DFT results

[RPBE//r²SCAN+rVV10] ZnF2(110) slab, reaction Zn* + pyridine(g) → Zn(py)* (py = pyridine) at a top Zn atom (originally bonded to 5 F), 1.65 nm² cell (remark: not checked against measurements): reaction energy of the ligand's uptake = -0.73 eV
[r²SCAN with semicore states] a-InGaZnO (In:Ga:Zn = 1:2:1), O atom (bonded to 4 In at 2.07 to 2.35 Å), defect-free, quenched sample 1 (remark: such values missed their lab check; a learned potential made the glass): quadrupole coupling C_Q of ¹⁷O = 2.99 MHz
[RPBE//rev-vdW-DF2] the reaction CNH2* → CNH* + H* on Si-terminated hexagonal MoSi2(10-11) (remark: not checked against measurements): reaction energy (each species adsorbed separately) = 0.04 eV
[collision-limit rate theory on PW6B95-D3(BJ)//ωB97X-D3(BJ)] the gas-phase reaction Al(CH3CH(CH3)O)(CH3)2 + Si(OH)(OSiH3)3 → Al(CH3)2(OH) + Si(OSiH3)3(OCH(CH3)2), second reactant: a molecular model of a lone silanol; surface modeled: silica (remark: not checked against measurements; no saddle was found, and the real rate may be far lower): log10 of an upper bound on the rate constant in cm³ molecule⁻¹ s⁻¹ (100 °C, high-pressure limit) = -9.9, log10 of an upper bound on the rate constant in cm³ molecule⁻¹ s⁻¹ (200 °C, high-pressure limit) = -10.0, log10 of an upper bound on the rate constant in cm³ molecule⁻¹ s⁻¹ (300 °C, high-pressure limit) = -10.0, log10 of an upper bound on the rate constant in cm³ molecule⁻¹ s⁻¹ (400 °C, high-pressure limit) = -10.1